Within r2SCAN+rVV10, Ba₂Bi₃Pd₄Pt [P4̄m2] is found to have a shortest Pd–Bi distance of 2.73 angstrom, a shortest Pd–Pt distance of 2.73 angstrom and a shortest Ba–Pt distance of 3.54 angstrom.

Within r²SCAN, Ca4PtIn [C2/c] is found to have a shortest Ca–Pt distance of 2.96 angstrom and a shortest Ca–In distance of 3.30 angstrom.

Within r²SCAN, IrNiTe₆ [R3̄] is found to have a shortest Ni–Te distance of 2.60 angstrom and a shortest Ir–Te distance of 2.65 angstrom.

Within r²SCAN, CuSeO₃·2H₂O [P2₁2₁2₁] is found to have a shortest H–O distance of 0.97 angstrom, a shortest Se–O distance of 1.71 angstrom and a shortest Cu–O distance of 1.95 angstrom.